First-principles data

Crystal; Space group; Case; Method; Remark; Result
CoYBN; P4/nmm; neutral Y(i), periodic cell with 32 atoms; AM05; -; electronic density of states near the Fermi level (within about 0.4 eV) 0.355 states/eV per atom
SnGeTe3; Ima2; -; TASK; -; electronic density of states near the Fermi level (within about 0.4 eV) 0.302 states/eV per atom
Pb6AgZnLa10; P-31m; -; HISS; -; "electronic density of states near the Fermi level (within about 0.4 eV) 0.759 states/eV per atom; ω_max(Γ) of the simulation cell 127.3 1/cm"
MgCu4Bi; F-43m; -; PBEsol; -; "electronic density of states near the Fermi level (within about 0.4 eV) 0.303 states/eV per atom; modulus of rigidity (Hill average) 37.26 GPa; E_Hill 100.1 GPa; elastic stiffness constant C11 141.3 GPa; elastic stiffness constant C12 88.36 GPa; elastic stiffness constant C44 46.85 GPa"
AlGa6Mg; P4/mmm; -; LDA; -; electronic density of states near the Fermi level (within about 0.4 eV) 0.370 states/eV per atom
IrRuO4; I41md; -; optPBE-vdW; -; electronic density of states near the Fermi level (within about 0.4 eV) 0.494 states/eV per atom
Ga4ZnAu3Sr2; P-4m2; -; PBEsol; -; electronic density of states near the Fermi level (within about 0.4 eV) 0.451 states/eV per atom
A15 Cr3Ge; -; Cd(Cr), 1 out of 24; r2SCAN; doubtful; "electronic density of states near the Fermi level (within about 0.4 eV) 0.700 states/eV per atom; spin polarization near the Fermi level -1.26 %; net spin magnetization integrated over the cell 3.26 Bohr magnetons; highest spin moment of any atom 2.109 Bohr magnetons"
TaHfK2O6; Fm-3m; La(K), 1 out of 8; SG4; -; electronic density of states near the Fermi level (within about 0.4 eV) 0.358 states/eV per atom
Cu4PdTa; F-43m; -; r2SCAN+D3(BJ); doubtful: the average over energy may be far from the value at the Fermi level itself, and can even change the other way; electronic density of states near the Fermi level (within about 0.4 eV) 0.444 states/eV per atom
Cu2LaGeSi; I4mm; As(Si), 1 out of 5; N12; -; electronic density of states near the Fermi level (within about 0.4 eV) 0.275 states/eV per atom
AlZr3N; Cmcm; Ta(Zr) (14-fold site), 1 out of 18; r2SCAN+SOC; -; electronic density of states near the Fermi level (within about 0.4 eV) 0.545 states/eV per atom